Computed values

cubic LiZrNiIn (F$\bar{4}$3m), $\mathrm{V_{Ni}}^{0}$, 32-atom simulation cell by evGW0@r2SCAN => calculated width of the largest electronic gap close to E$_{F}$ 0.730 eV, calculated energy of the lowest unoccupied state relative to the highest occupied state 0.730 eV
tetragonal BaAg$_{2}$BSe$_{4}$ (I$\bar{4}$2m) by r2SCAN => density of states within about 0.2 eV of the Fermi energy 0.405 states/eV per atom
MoPt5 (Cmmm), (010) surface, 11.8 Å film by r2SCAN => nearest-neighbor distance averaged over all atoms 2.708 Å, film thickness measured between the outermost atomic centers 9.659 Å, separation of the closest pair of atoms 2.686 Å
PtPdNi2 (R-3m) by PBEsol => density of states within about 0.2 eV of the Fermi energy 1.620 states/eV per atom, spin polarisation in the vicinity of the Fermi level -53.64 %, Voigt–Reuss–Hill shear modulus 78.76 GPa, Hill Young's modulus E$_{H}$ 212.3 GPa, single-crystal elastic constant C11 392.4 GPa, single-crystal elastic constant C12 180.9 GPa
orthorhombic Sr$_{3}$AsSb (Pmmn) by PET-MAD-S 1.6+D3(BJ) (machine-learned potential) => Voigt–Reuss–Hill shear modulus 22.87 GPa, Hill Young's modulus E$_{H}$ 56.63 GPa, Poisson's ratio ν$_{H}$ in the Hill approximation 0.238, longitudinal sound speed in the polycrystalline material 3.904 km s⁻¹, polycrystalline transverse sound velocity 2.289 km s⁻¹, θ$_{D}$ from the mean sound velocity 231.0 K
tetragonal BaPdTe (I4$_{1}$md), (110) surface plane, 11.4-Å-thick slab by HSE06 => conduction band minimum below the vacuum level 2.6 eV
rhombohedral Mg$_{3}$La$_{2}$Zn$_{3}$ (R3m), (11$\bar{2}$0) surface plane, 7.5-Å-thick slab by WC (remark: doubtful: it includes the strain energy of another functional's geometry) => γ$_{surf}$ 1.2 J/m^2
Ba2AlTaO6 (R-3m) by HSE06 => calculated width of the largest electronic gap close to E$_{F}$ 4.855 eV, calculated energy of the lowest unoccupied state relative to the highest occupied state 4.855 eV
orthorhombic Pd$_{4}$AuSnAs$_{2}$ (Immm) by rev-vdW-DF2 (remark: doubtful: it includes the strain energy of another functional's geometry) => Au$_{5}$SnAs$_{2}$–Pd$_{5}$SnAs$_{2}$ mixing energy (Immm endmembers as reference) 0.169 meV atom⁻¹
tetragonal Sc$_{2}$InN$_{3}$ (I4/mmm) by r2SCAN (remark: doubtful: two programs disagree under PBEsol) => harmonic average of the effective mass of holes over crystal directions 0.495 mₑ
hexagonal RhCo$_{7}$ (P$\bar{6}$m2), $\mathrm{Al_{Co}}$ (site 1 of 3), on 1 of 21 sublattice sites by PET-OMat-S (machine-learned potential) => energy of substitution -0.8 eV
hexagonal La$_{3}$Rh$_{2}$NiSn$_{3}$ (P$\bar{6}$2m), (10$\bar{1}$0) surface plane, 19.4-Å-thick slab by r2SCAN => density of states within about 0.2 eV of the Fermi energy 0.534 states/eV per atom
tetragonal U$_{2}$RuC$_{2}$ (I4/mmm), $\mathrm{O_{C}}$, on 1 of 10 sublattice sites by PBEsol => a-axis length 3.400 Å, c 12.31 Å, ⟨d⟩ from the doped site to its 6 NNs 2.369 Å, relative change in volume per atom 0.131 %
triclinic Y$_{6}$As$_{2}$PS$_{3}$ (P$\bar{1}$) by mBEEF => density of states within about 0.4 eV of the Fermi energy 0.302 states/eV per atom
hexagonal TiSiC$_{2}$ (P6$_{3}$mc), $\mathrm{Sb_{Si}}$, on 1 of 8 sublattice sites by PET-MAD-S 1.6 (machine-learned potential) => energy of substitution 2.4 eV
tetragonal copper zinc tin selenide (I$\bar{4}$2m), $\mathrm{Ge_{Se}}$, on 1 of 16 sublattice sites by SG4 (remark: doubtful: it includes the strain energy of another functional's geometry) => energy of substitution 1.9 eV
monoclinic BeHg$_{5}$Te$_{6}$ (Cm), (010) surface plane, 13.5-Å-thick slab by PBEsol => conduction band minimum below the vacuum level 4.3 eV
LiAgHgSnS3Te (P1) by SG4 (remark: doubtful) => harmonic average of the effective mass of holes over crystal directions 0.237 mₑ
trigonal Mg$_{3}$Nb$_{6}$O$_{11}$ (P$\bar{3}$m1), $\mathrm{Si_{O}}$ (next to 1 Mg and 3 Nb), on 1 of 22 sublattice sites by r2SCAN => calculated energy of the lowest unoccupied state relative to the highest occupied state 0.000 eV
V2Sn (I4/mmm), (101) surface, 6.1 Å film by HSE06 => calculated band gap E$_{g}$ 0.0 eV
tetragonal Hf$_{2}$SiGeO$_{8}$ (I$\bar{4}$m2) by SOGGA => ΔH$_{f}$ -3.0 eV per atom
tetragonal TiMnGa$_{4}$ (P4/mmm), $\mathrm{Nb_{Ti}}$, on 1 of 4 sublattice sites by vdW-DF-C09 => density of states within about 0.4 eV of the Fermi energy 0.318 states/eV per atom
ZrP2O6F2 (P-3), neutral F vacancy, 33-atom cell, from the pure elements by rev-vdW-DF2 => defect formation enthalpy ΔH$_{f}$ 5.2 eV
Pd4Ag (Immm), (010) surface, 7.8 Å film by N12 => work function Φ 4.7 eV